Calculated properties

Within HSE06 on r2SCAN geometries, an O atom (bonded to 4 Zn; 2.92 Å from the defect) at an O vacancy holding one H (charge -1; as H on metal; the missing O was bonded to 1 In and 3 Zn; nearest metals Zn at 1.8 Å, Zn at 2.0 Å, Zn at 2.2 Å, In at 2.7 Å and Zn at 3.0 Å) in amorphous In-Zn oxide (In:Zn = 1:5) (remark: such values missed their lab check; a learned potential made the glass; it may ionize in a larger cell; metals trap two of the electrons, and in HSE06 such forms are almost never as stable as charge +1; includes a lasting rearrangement of the glass) is found to have a ¹⁷O quadrupolar coupling constant C_Q of 2.69 MHz.
Within r2SCAN, Ca on Al's site at the threading edge (a-type) dislocation in aluminium nitride [P6₃mc] (Burgers vector 1/3⟨11-20⟩, line along [0001], glide plane (1-100), core structure: 4 ring, one defect per 10.0 Å of line) is found to have a nearest-neighbour distance of Ca in the bulk, charge state -1 of 2.20 Å and a Lowdin charge of Ca, bulk defect in charge state -1 of 1.84 e.
Within r2SCAN, Cl migration by the interstitial mechanism in Mo2C [Pbcn] (at the highest saddle for diffusion in three dimensions, Cl next to 4 Mo and 3 C, host C displaced off the lattice sites) is found to have an energy quantum of the softest of the three localised chlorine vibrations with the host held fixed of 45 meV, a second-lowest of the three local vibrational mode energies of Cl (host atoms fixed) of 52 meV and a highest of the three localised-mode energies of chlorine (frozen host) of 64 meV.
Within HISS, interstitial H near the interfaces of the Hf₀.₅Zr₀.₅O₂/SiO₂ stack on Si(001) (1.3 Å into the amorphous SiO2 from interface 1, the upper (001) face of Si against SiO2, bonded to 1 Si at charge +1, bonded to 1 Si at charge -1, Fermi level at the VBM of Si, against H2 molecules) (remark: one site in one model; its rebonding leaves an atom further out short of a bond; not converged with the cell's size; not checked against measurements) is found to have an E_form(q = +1) of 0.80 eV.
An Ag-for-Pb substitution in tetragonal lead(II) titanate was studied in HSE06 (remark: this charge state isn't settled), where its closest silver–oxygen distance, charge state +1 equals 1.96 Å, its off-center displacement of Ag (charge state +1) equals 1.28 Å, its closest silver–oxygen distance, charge state -1 equals 2.58 Å and its off-center displacement of Ag (charge state -1) equals 0.04 Å.
(001)-oriented polar orthorhombic Hf₀.₅Zr₀.₅O₂ (space group Pca2_1) between short-circuited oxygen-terminated RuO₂(100) electrodes (8 cation planes thick, ordered alloy, rutile RuO2 strained to fit the film, abrupt single-domain model, polarization counted from cubic fluorite, with 1/2 O removed for each outermost cation at its top interface, polarized toward the top interface, polarity named as it started, planes counted from the interface that the polarization points away from) was studied in r2SCAN+rVV10 (remark: not checked against measurements; the film didn't stay uniform, so its phase and any polarization are only the starting ones; the relaxation didn't fully converge; an electrode reconstructed), where its DOS at the Fermi level in cation layer 7 equals 0.0020 per eV per cation and its DOS at the Fermi level in cation layer 8 equals 0.036 per eV per cation.
An O atom (bonded to 1 In and 3 Ga; 3.08 Å from the defect) at interstitial H (charge +1; as a hydroxyl; nearest metals Ga at 2.5 Å, In at 2.6 Å, Ga at 2.6 Å, Ga at 2.7 Å and In at 2.8 Å) in amorphous indium-gallium oxide (1:5 In:Ga) was studied in r2SCAN (remark: not checked against measurements; a learned potential made the glass; without the cell's charged background, about 0.2 eV higher per unit of positive charge; with the core hole its sign may differ), where its O 1s XPS binding energy shift (initial-state approximation) referenced to the mean of all O sites in the defect-free film equals 0.91 eV and its ΔEB(O 1s, initial state) with respect to the same site in the defect-free cell equals 0.32 eV.
One impact of a neutral 25 eV Xe atom on fluorinated monoclinic HfO2(-111), with 18.3 F per nm² (incident along the normal, aimed at a point 0.1 Å from the highest Hf atom, on a line that passes 0.54 Å from F 1.8 Å above the top and 0.10 Å from Hf at the top, slab at 0 K, at the moment of the greatest force on the projectile) was studied in r2SCAN molecular dynamics (remark: one trajectory, not a mean), where its force acting on the projectile equals 21.0 eV/Å, its distance r from the incident particle to the nearest Hf atom equals 2.18 Å and its depth of the incident particle beneath the highest host atom (negative when above) equals -1.77 Å.
Within PBEsol ΔSCF on r2SCAN geometries, an N atom (bonded to 4 Ti at 1.95 to 2.04 Å; 2.8 Å from the defect's centre; in the electrode's outer plane) at interstitial O (1.8 Å into the amorphous Ta2O5 from the electrode's outer plane) in a stack of TiN(001)/amorphous Ta₂O₅/TiN(001) with an excess of 5.2 O atoms nm⁻² (remark: atoms' shifts narrowly missed their lab check; one small model of the interface; includes a wider rearrangement of the stack; atoms move off their sites) is found to have a Fermi-level-referenced N 1s binding energy (calibrated with one measured line) of 396.14 eV, a N 1s core-electron binding energy (CEBE) minus its mean inside the electrode without the defect of -1.34 eV, an initial-state term of the N 1s XPS chemical shift, measured from the mean peak position within the electrode of the model without the defect of -1.22 eV and a N 1s final-state shift vs. the mean peak position in the electrode interior in the absence of the defect of -0.12 eV.
Within r2SCAN, a Si vacancy near the interface of SiO₂ on the (112̄0) face of 4H-SiC (distance to interface 1: 2.3 Å, within 4H-SiC, site coordination: 4 C) (remark: one site in one model; the defect moves or rebonds away from this site; a broken-symmetry spin state; the same calculation in HSE06 missed its lab check) is found to have an effective Hubbard correlation energy U of the defect at charge -1 of 0.41 eV.
Within binary-encounter-Bethe (BEB) theory on G0W0 levels//ωB97X-D3(BJ), gaseous CHFCl (name: chlorofluoromethyl radical) (remark: this method missed its lab check) is found to have a maximum total ionisation cross section by electron impact of 6.53 Å².
CH2C adsorbed on Al-terminated D023-ZrAl3(110) was studied in optB88-vdW//rev-vdW-DF2 (remark: the same calculation in rev-vdW-DF2 missed its lab check), where its reaction energy of formation from gaseous CH₄ and gaseous H₂ equals 2.17 eV.